* [Ge(OH)6]2- + C3H6O3 = [Ge(C3H4O3)(OH)4]2- + 2 H2O (aqueous), ligand, in any protonation state: L-lactate: PBE0-D3(BJ)/SMD//B3LYP-D4 with 12 explicit outer waters (remark: not checked against measurements, and ωB97M-V/SMD's mean absolute error on binding constants is 2.5 log units) decadic logarithm of Keq at 25 °C 12.7
* [Si(C3H2O4)(OH)4]2- + C3H4O4 = [Si(C3H2O4)2(OH)2]2- + 2 H2O (aqueous), ligand, in any protonation state: malonate: PBE0-D3(BJ)/SMD//B3LYP-D4 with no outer waters (remark: not checked against measurements, and ωB97M-V/SMD's mean absolute error on binding constants is 9.3 log units) decadic logarithm of Keq at 25 °C 6.2
* aqueous ligand exchange reaction [WO4]²⁻ + C4H6O5 → [WO2(C4H3O5)(OH)]²⁻ + H2O, ligand, in any protonation state: L-malate: PBE0-D3(BJ)/SMD//B3LYP-D4 with no outer waters (remark: not checked against measurements, and ωB97M-V/SMD's mean absolute error on binding constants is 9.3 log units) decadic logarithm of Keq at 25 °C 13.7
* the aqueous equilibrium [WO(OH)3(H2O)2] + C2H4O2 ⇌ [WO(C2H3O2)(OH)2(H2O)2] + H2O, ligand, in any protonation state: acetate: ωB97M-V/SMD//B3LYP-D4 with 12 explicit outer waters (remark: not checked against measurements, and ωB97M-V/SMD's mean absolute error on binding constants is 2.5 log units) decadic logarithm of Keq at 25 °C 3.3, standard reaction free energy ΔG° at 25 °C -19.1 kJ mol⁻¹
* reaction [CrO2(OH)2] + C2H5NO2 ⇌ [CrO3(C2H5NO2)] + H2O in aqueous solution, ligand, in any protonation state: glycinate: PBE0-D3(BJ)/SMD//B3LYP-D4 with 12 explicit outer waters (remark: not checked against measurements, and ωB97M-V/SMD's mean absolute error on binding constants is 2.5 log units; a species often fell apart among outer waters) decadic logarithm of Keq at 25 °C 4.8
* [Ti(C5H7O2)(OH)3(H2O)](aq) + C5H8O2 ⇌ [TiO(C5H7O2)2(H2O)](aq) + 2 H2O, ligand, in any protonation state: acetylacetonate: ωB97M-V/C-PCM//B3LYP-D4 with no outer waters (remark: not checked against measurements, and ωB97M-V/SMD's mean absolute error on binding constants is 9.3 log units) decadic logarithm of Keq at 25 °C 2.6
* [Zr(OH)4(H2O)2](aq) + C6H9NO6 ⇌ [Zr(C6H6NO6)(OH)(H2O)3](aq) + 2 H2O, ligand, in any protonation state: nitrilotriacetate: ωB97M-V/SMD//B3LYP-D4 with no outer waters (remark: not checked against measurements, and ωB97M-V/SMD's mean absolute error on binding constants is 9.3 log units) decadic logarithm of Keq at 25 °C 22.1, standard reaction free energy ΔG° at 25 °C -126.3 kJ mol⁻¹
* [Hf(OH)4(H2O)2](aq) + C9H7NO ⇌ [Hf(C9H6NO)(OH)3(H2O)](aq) + 2 H2O, ligand, in any protonation state: 8-hydroxyquinolinate: LC-ωPBE-D3(BJ)/SMD//B3LYP-D4 with no outer waters (remark: not checked against measurements, and ωB97M-V/SMD's mean absolute error on binding constants is 9.3 log units) decadic logarithm of Keq at 25 °C 8.3
* aqueous ligand substitution [TaO(H3SiO4)(OH)3(H2O)]⁻ + H4SiO4 → [Ta(H3SiO4)2(OH)4]⁻ + H2O, ligand, in any protonation state: silicate: LC-ωPBE-D3(BJ)/SMD//B3LYP-D4 with no outer waters (remark: not checked against measurements, and ωB97M-V/SMD's mean absolute error on binding constants is 9.3 log units) decadic logarithm of Keq at 25 °C 6.1
* [Zr(C5H7O2)(OH)3(H2O)](aq) + C5H8O2 ⇌ [Zr(C5H7O2)2(OH)2](aq) + 2 H2O, ligand, in any protonation state: acetylacetonate: ωB97M-V/SMD//B3LYP-D4 with no outer waters (remark: not checked against measurements, and ωB97M-V/SMD's mean absolute error on binding constants is 9.3 log units) decadic logarithm of Keq at 25 °C 5.1, standard reaction free energy ΔG° at 25 °C -29.0 kJ mol⁻¹